First-principles data

| Formula | Space group | System | Method | Result | experiment |
|---|---|---|---|---|---|
| EuAg₃Au₂ | Cmmm | - | GGA-PBEsol | largest spin moment on one atom 6.585 μB | - |
| LuSr₂VO₆ | P4/mmm | - | PET-MAD-S 1.6 (machine-learned potential) | lowest optical phonon at the zone centre (negative if imaginary) -427.5 cm⁻¹ | - |
| alpha-TiO | C2/m | - | LDA (VWN) | density of states within about 0.2 eV of the Fermi level 0.403 states/eV per atom | - |
| bcc Ni | - | - | GGA-PBEsol | magnetic moment 0.55 μB per atom | Ni (bcc, Im-3m): saturation moment per atom 0.52 μB (film under 3.5 nm thick on GaAs(001)) |
| Bi₅AsSe₃Te₃ | P3m1 | +3% biaxial strain parallel to (0001) | PBE+D3(BJ) | energy relative to the unstrained cell 11.49 meV/atom; mean in-plane stress, positive in tension 2.068 GPa | - |
| ordered Cd₀.₅Zn₀.₅O | P4̄m2 | +1% biaxial strain parallel to (100) | r2SCAN meta-GGA | computed smallest direct gap 0.340 eV | - |
| CsBiZr2O6 | P4/mmm | - | GGA-PBE | volume 14.8 Å³ per atom | - |
| Tl₃Al₃P₃SbAs₂ | P31m | under 8 GPa | GLLB-SC | computed smallest direct gap 0.936 eV | - |